DFT results

amorphous Ru60Mo15N25, melt-quenched by r2SCAN on PBEsol geometries (remark: a learned potential made the glass) -> DOS at the Fermi level 0.71 states/(eV atom)
amorphous phase of W54Si36C10, from a melt-quench simulation by r2SCAN on PBEsol geometries (remark: a learned potential made the glass) -> DOS at the Fermi level 0.43 states/(eV atom)
trigonal Ta2N (P-3m1), freestanding 0.44 nm (10-10) film, 5 atomic planes thick, tantalum outermost on each side, initially 0.89 Å from the tantalum plane beneath by r²SCAN -> N(EF) 0.881 states/(eV atom)
trigonal Al3Pd2 (P-3m1), freestanding 1.48 nm (11-20) film, 7-atomic-layer-thick film by PBEsol on rescaled r2SCAN geometries -> N(EF) 0.357 states/(eV atom)
ZrN (Fm-3m), randomly placed Si atoms on Zr sites, 5.8 per 100 lattice sites, or 12% of the Zr sites by r2SCAN on PBEsol geometries -> N(EF) 0.31 states/(eV atom)
orthorhombic Ni2Si (Pnma), freestanding 1.05 nm (001) film, 18-atomic-layer slab, Ni-terminated on both sides, unrelaxed spacing of 0.64 Å to the subsurface Si layer by r²SCAN -> N(EF) 0.436 states/(eV atom)
cubic AlOs (Pm-3m), freestanding 1.05 nm (100) film, 7 atomic layers, symmetric Al termination by PBEsol + non-self-consistent spin-orbit coupling on rescaled r2SCAN geometries -> N(EF) 0.596 states/(eV atom)
cubic CoSi (P213), freestanding 1.75 nm (100) film, film of 32 atomic layers, two mixed Co/Si surfaces cut 0.87 Å above the underlying Co/Si layer, top surface covered with an ordered fluorine adlayer of 5.2 atoms nm⁻² by PBEsol + non-self-consistent spin-orbit coupling on rescaled r2SCAN geometries (remark: functionals differ widely on its moments) -> electronic density of states D(EF) per atom of the conducting material 0.480 states/(eV atom)
Al3Zr (I4/mmm), free-standing 1.94 nm thick (001) film, D023 structure, 13 atomic layers, both faces Al-terminated and cut 2.14 Å above the next Al/Zr layer by PBEsol on rescaled r2SCAN geometries -> N(EF) 0.463 states/(eV atom)
Rh (Fm-3m), randomly placed Nb atoms on Rh sites, 5.8 per 100 lattice sites by GGA-PBEsol -> N(EF) 1.2 states/(eV atom)
tetragonal Pt2Si (I4/mmm), freestanding 0.4 nm (001) film, 3 atomic layers, symmetric Si termination by PBEsol + non-self-consistent spin-orbit coupling on rescaled r2SCAN geometries -> N(EF) 0.151 states/(eV atom)
Ir (Fm-3m), free-standing 1.52 nm diameter [111] nanowire, 85 atoms per repeat by PBEsol on rescaled r2SCAN geometries -> N(EF) 1.14 states/(eV atom)
cubic Mo3Si (Pm-3n), free-standing [111] nanowire (d = 0.59 nm), wire stoichiometry Mo12Si4, 16 atoms in the 1D unit cell by PBEsol + non-self-consistent spin-orbit coupling on rescaled r2SCAN geometries (remark: functionals differ widely on its moments) -> N(EF) (with broadening, EF within the gap) 0.418 states/(eV atom)
tetragonal W2N (I41/amd), freestanding 0.75 nm (101) film, 12 atomic planes, top and bottom surfaces W-terminated, each truncated 0.94 Å outside the adjacent N/W plane by r²SCAN (remark: magnetic here, unlike the bulk, perhaps spuriously; functionals differ widely on its moments; another spin state competes) -> N(EF) 0.443 states/(eV atom)
cubic Mo (Im-3m), random substitution of molybdenum by iridium, 12.0 defects per 100 lattice sites by LDA on PBEsol geometries -> N(EF) 0.78 states/(eV atom)
cubic Al2Pt (Fm-3m), freestanding 1.88 nm (110) film, 9-atomic-layer-thick film by RPBE on rescaled r2SCAN geometries -> N(EF) 0.428 states/(eV atom)